tetragonal Sc5Ag4Al (#123) / r2SCAN meta-GGA / G_VRH: 37.24 GPa / Hill Young's modulus E_H: 97.78 GPa / elastic modulus C11: 116.1 GPa / elastic modulus C12: 71.44 GPa / elastic modulus C13: 73.40 GPa / elastic modulus C33: 114.9 GPa
orthorhombic zirconium trisulfide (ZrS3) (#63) / optB86b-vdW / calculated lowest direct bandgap: 0.946 eV; vs experiment: ZrS3 (ZrSe3 type, P21/m): smallest direct gap = 2.57 eV (single crystal, E perpendicular to b, optical absorption)
B2 PdIn / r2SCAN meta-GGA / density of states within about 0.2 eV of the Fermi energy: 0.314 states/eV per atom / avg. Fermi velocity v_F: 11.03 10⁵ m/s
orthorhombic LaPtAlGe (#63), +1% uniaxial strain along [010] / AM05 / density of states within about 0.2 eV of the Fermi energy: 0.617 states/eV per atom
TiV3In2C2 (P3m1) / SevenNet-0 (machine-learned potential) / frequency of the lowest Γ-point optical mode (negative values denote imaginary frequencies): 54.64 cm^-1
VS3 (Cmcm) / r2SCAN+D3(BJ) (remark: not the ground state; doubtful: a missing or small moment may come from starting with too little spin, or none) / volume per atom: 17 Å³ per atom
tetragonal Y2Ga2Ge2N (#139) / r2SCAN-L / density of states within about 0.2 eV of the Fermi energy: 0.334 states/eV per atom
orthorhombic ordered InSbSe1.5Te1.5 (#44) / HSE06 hybrid DFT (remark: doubtful: it includes the strain energy of another functional's geometry) / ΔH_f: -0.1 eV atom⁻¹